| Compound | Space group | Theory | Remark | Formation energy [eV atom⁻¹] | observed |
|---|---|---|---|---|---|
| tetragonal CsH4PdRb | P-4n2, #118 | WC | doubtful: it includes the strain energy of another functional's geometry | -0.31 | - |
| cubic FeMnPtTi | F-43m, #216 | GGA-PBEsol | - | -0.37 | - |
| tetragonal BiGaGe2 | I-42d, #122 | WC | doubtful: it includes the strain energy of another functional's geometry | 0.12 | - |
| trigonal As6Cd6RaSr2 | P-31m, #162 | r2SCAN meta-GGA | - | -0.76 | - |
| Zr4N3 | I4/mmm | HSE06 hybrid DFT | doubtful: it includes the strain energy of another functional's geometry | -1.61 | - |
| monoclinic Hg2Mg2SeTe3 | Pm, #6 | WC | doubtful: it includes the strain energy of another functional's geometry | -0.50 | - |
| cubic Ba2NbO6Ta | Fm-3m, #225 | r2SCAN meta-GGA | - | -3.18 | - |
| monoclinic Hf5Mo2N8Ti | P2/m, #10 | r2SCAN meta-GGA | - | -1.56 | - |
| Cu9Al2In | Immm | HSE06 hybrid DFT | doubtful: it includes the strain energy of another functional's geometry | -0.13 | - |
| cubic Pb6SrY | Fm-3m, #225 | DFT-LDA | - | -0.42 | - |
| orthorhombic As2CaSrZn | Cmc21, #36 | GGA-PBEsol | - | -1.01 | - |
| orthorhombic AuSe3ThTl | Cmcm, #63 | PET-OMat-S (machine-learned potential) | - | -1.04 | - |
| Ga6Al2N7P | P3m1 | HSE06 hybrid DFT | - | -0.63 | - |
| monoclinic AgGaSTe | Cc, #9 | r2SCAN meta-GGA | - | -0.47 | - |
| orthorhombic Co5Ni2Rh | Pmmn, #59 | HSE06 hybrid DFT | doubtful: it includes the strain energy of another functional's geometry | -0.06 | - |
| hexagonal AgAu2Ca3In3 | P-62m, #189 | vdW-DF3-opt2 | doubtful: it includes the strain energy of another functional's geometry | -0.62 | - |
| FePtCu | Imm2 | MACE-MPA-0 (machine-learned potential) | - | -0.13 | - |
| orthorhombic AsCu2SSe2 | Cmc21, #36 | PET-OMat-S (machine-learned potential) | - | -0.14 | - |
| NbWMo | I4mm | PET-MAD-S 1.6 (machine-learned potential) | - | -0.05 | - |
| triclinic Pd10SSe | P-1, #2 | r2SCAN meta-GGA | - | -0.09 | - |
| tetragonal CoRu5Ta2 | P4/mmm, #123 | GGA-PBEsol | - | -0.19 | - |
| Fe8N | I4/mmm | GGA-PBEsol | - | -0.05 | Fe8N (phase not stated): formation enthalpy = -11.286 kJ/mol (298 K) |
| tetragonal In2SSn | I-42d, #122 | PET-OMat-S (machine-learned potential) | - | -0.20 | - |
| CaSiO3 | Cmcm | MACE-MPA-0 (machine-learned potential) | - | -2.86 | CaSiO3 (wollastonite, P-1): formation enthalpy = -1630 kJ/mol (298 K) |